ZnIn2Te3Se in P1, N at the Te position, crystallographic site 1a located at 0.39, 0.36, 0.73 by hybrid DFT (HSE06) (remark: further charges may be stable) → acceptor ionization energy (−/0) 0.37 eV, E_CBM - E(−/0) 1.28 eV
orthorhombic BeSiN2 in Pna21, P at the Si position by r2SCAN with HSE06 band edges (remark: further charges may be stable) → E(−/+) - E_VBM 5.43 eV, E_CBM - E(−/+) 1.07 eV, E(3−/−) - E_VBM 6.25 eV, E_CBM - E(3−/−) 0.25 eV
Zn2TeSe in Cm, N at the Se position, crystallographic site 2a located at 0.18, 0, 0.05 by hybrid DFT (HSE06) → acceptor ionization energy (−/0) 0.05 eV, E_CBM - E(−/0) 2.05 eV
Ta2Ni3S8 in Pbam, (100) surface, ending in S over Ni, S, S, Ta and S by DFT (r2SCAN) → empty surface state depth below E_C 0.12 eV, direction-averaged surface stress (tensile positive) 0.0 N/m
titanium nitride TiN, sulfur dissolved at low concentration by DFT (r2SCAN) (remark: it replaces N; with a chemical potential of -2.92 eV for the replaced atom) → E_sol relative to the pure solute element 0.24 eV
Ti6O in P-31c, neutral Ti vacancy, Ti-rich by DFT (r2SCAN) → formation energy before geometry optimization 3.06 eV, total magnetic moment change ΔM 0.0 Bohr magnetons
magnesium cadmium oxide MgCd7O8 in P3m1, vacancy on the Mg sublattice, in the growth limit that most favours this defect by r2SCAN with HSE06 band edges (remark: further charges may be stable) → formation energy at the VBM for charge state -2 6.52 eV
strontium scandium sulfide SrSc2S4 in Pnma, Mg at the Sc position, Wyckoff 4c, x = 0.06, y = 0.25, z = 0.39 by hybrid DFT (HSE06) → E(−/+) - E_VBM 0.26 eV, E_CBM - E(−/+) 2.07 eV